First-principles data

At the DFT (r2SCAN) level, TiVGaC (P-6m2) shows an electric field gradient (EFG) V_zz at titanium nuclei of 2.13 ×10²¹ V/m², an electric field gradient asymmetry η at the titanium nucleus of 0.00, a magnitude of the Ti quadrupole coupling constant of 12.8 MHz, a highest zero-field quadrupole resonance frequency of the Ti nuclei of 2.73 MHz, an electric field gradient (EFG) V_zz at vanadium nuclei of 0.10 ×10²¹ V/m² and an electric field gradient asymmetry η at the vanadium nucleus of 0.00.
According to DFT (r2SCAN), La6C2O2N (C2/m) has an electric field gradient (EFG) V_zz at carbon nuclei of -0.30 ×10²¹ V/m², an electric field gradient asymmetry η at the carbon nucleus of 0.72, an electric field gradient (EFG) V_zz at oxygen nuclei of -0.49 ×10²¹ V/m², an electric field gradient asymmetry η at the oxygen nucleus of 0.06, a magnitude of the O quadrupole coupling constant of 0.301 MHz and a highest zero-field quadrupole resonance frequency of the O nuclei of 0.090 MHz.
At the r²SCAN+U level, Cs2TlNiOF5 (I4mm) shows an electric field gradient (EFG) V_zz at cesium nuclei of -4.88 ×10²¹ V/m², an electric field gradient asymmetry η at the cesium nucleus of 0.04, a magnitude of the Cs quadrupole coupling constant of 0.405 MHz, a highest zero-field quadrupole resonance frequency of the Cs nuclei of 0.087 MHz, an electric field gradient (EFG) V_zz at thallium nuclei of -48.1 ×10²¹ V/m² and an electric field gradient asymmetry η at the thallium nucleus of 0.00.
According to r²SCAN+rVV10, K2PdSb2 (Cmcm) has an electric field gradient (EFG) V_zz at antimony nuclei of 22.7 ×10²¹ V/m², an electric field gradient asymmetry η at the antimony nucleus of 0.05, a magnitude of the Sb quadrupole coupling constant of 298 MHz and a highest zero-field quadrupole resonance frequency of the Sb nuclei of 89.4 MHz.
According to DFT (r2SCAN), BaPd6Ga12 (R-3m) has an electric field gradient (EFG) V_zz at barium nuclei of -0.27 ×10²¹ V/m², an electric field gradient asymmetry η at the barium nucleus of 0.00, a magnitude of the Ba quadrupole coupling constant of 1.52 MHz, a highest zero-field quadrupole resonance frequency of the Ba nuclei of 0.758 MHz, an electric field gradient (EFG) V_zz at palladium nuclei of 0.96 ×10²¹ V/m² and an electric field gradient asymmetry η at the palladium nucleus of 0.10.
According to r²SCAN+rVV10, Ag2InGaTe4 (I-42m) has an electric field gradient (EFG) V_zz at silver nuclei of -2.92 ×10²¹ V/m², an electric field gradient asymmetry η at the silver nucleus of 0.00, an electric field gradient (EFG) V_zz at indium nuclei of 2.75 ×10²¹ V/m², an electric field gradient asymmetry η at the indium nucleus of 0.00, a magnitude of the In quadrupole coupling constant of 51.4 MHz and a highest zero-field quadrupole resonance frequency of the In nuclei of 8.56 MHz.
According to DFT (r2SCAN), Hf2TiPd4As4 (Pm) has an electric field gradient (EFG) V_zz at titanium nuclei of -1.29 ×10²¹ V/m², an electric field gradient asymmetry η at the titanium nucleus of 0.48, a magnitude of the Ti quadrupole coupling constant of 7.71 MHz and a highest zero-field quadrupole resonance frequency of the Ti nuclei of 1.61 MHz.
At the DFT (r2SCAN) level, MgRuGe2 (Cmcm) shows an electric field gradient (EFG) V_zz at magnesium nuclei of -2.60 ×10²¹ V/m², an electric field gradient asymmetry η at the magnesium nucleus of 0.39, a magnitude of the Mg quadrupole coupling constant of 12.5 MHz, a highest zero-field quadrupole resonance frequency of the Mg nuclei of 3.64 MHz, an electric field gradient (EFG) V_zz at ruthenium nuclei of 8.65 ×10²¹ V/m² and an electric field gradient asymmetry η at the ruthenium nucleus of 0.20.